First-principles data

Formula & Space group & System & Theory & Result \\
\hline
Mg3Y3CuSi2 & P-62m & - & DFT-LDA & density of states within about 0.2 eV of the Fermi energy 0.320 states/eV per atom \\
MgSc3O & Pm-3m & sheared by +1.5% between the [110] and [001] axes & HSE12 & density of states within about 0.2 eV of the Fermi energy 0.396 states/eV per atom; total energy per atom referenced to zero strain 1.107 meV atom⁻¹; σ_shear 1.315 GPa \\
Sc3NiCu2 & Cmmm & pressure: 8 GPa & GGA-PBEsol & density of states within about 0.2 eV of the Fermi energy 0.661 states/eV per atom \\
ZnPbAs2 & R3m & using the ZnSnAs2 cell parameters & v2-sregTM & density of states within about 0.2 eV of the Fermi energy 0.106 states/eV per atom \\
Zr3Cu2 & I4/mmm & - & DFT-LDA & density of states within about 0.2 eV of the Fermi energy 0.787 states/eV per atom \\
VAu4 & I4/mmm & +3% biaxial strain parallel to (001) & DFT-LDA & density of states within about 0.2 eV of the Fermi energy 0.632 states/eV per atom; total energy per atom referenced to zero strain 12.30 meV atom⁻¹; ⟨σ∥⟩ (tension positive) 3.749 GPa \\
Zr2AuAg & P4/mmm & on the lattice of Zr2AuZn & GGA-PBEsol & density of states within about 0.2 eV of the Fermi energy 1.063 states/eV per atom; mean carrier speed at the Fermi energy 4.370 10⁵ m/s; unscreened plasma energy averaged over polarisation directions 6.768 eV; free-carrier plasma energy in the ab plane 7.133 eV; c-axis unscreened plasma energy 5.972 eV; bulk resistivity × MFP, directional mean 6.040 10⁻¹⁶ Ω m² \\
ZrCu2Sn2 & I4/mmm & - & DFT-LDA & density of states within about 0.2 eV of the Fermi energy 0.392 states/eV per atom \\
NbRuPtPd & Pmmm & - & HSE & density of states within about 0.2 eV of the Fermi energy 0.535 states/eV per atom; mean carrier speed at the Fermi energy 4.392 10⁵ m/s \\
TaRhZn2 & P4mm & - & HSE & density of states within about 0.2 eV of the Fermi energy 0.187 states/eV per atom; mean carrier speed at the Fermi energy 3.612 10⁵ m/s \\
Hg5S2SeTe2 & C2/m & using the Sn5S2SeTe2 cell parameters & r²SCAN & density of states within about 0.2 eV of the Fermi energy 0.276 states/eV per atom \\
AlBAsSb & Pmm2 & +1.5% uniaxial deformation along [001] & rSCAN & density of states within about 0.2 eV of the Fermi energy 0.043 states/eV per atom \\